Formula  Space group  Functional  Magnetic moment [μB per atom]
As2O3Te2Cl8  I4_1/amd  r2SCAN+rVV10  0.00
ThInI  P4/nmm  r2SCAN+rVV10  0.00
Cd4AuKAs2  R-3m  DFT (r2SCAN)  0.00
BiTh2SbN2  Pccm  DFT (r2SCAN)  0.00
SrSb  Fm-3m  DFT (LDA)  0.00
BeAsP  P21  hybrid DFT (HSE06)  0.00
InAgGeS4  I-4  DFT (r2SCAN)  0.00
BiPbO2F  P222_1  DFT (PBEsol)  0.00
YLi9  P4/mmm  DFT (r2SCAN)  0.00
ZrIr2Si  P6_3/mmc  DFT (r2SCAN)  0.00
NaAuSn  Pnma  DFT (r2SCAN)  0.00
AcTeI  P4/nmm  r2SCAN+rVV10  0.00